Simulation summary

DFT (PBEsol) predicts that ilmenite-type MnNiO3 (space group R-3, rhombohedral) has a volume of 9.1 Å³ per atom.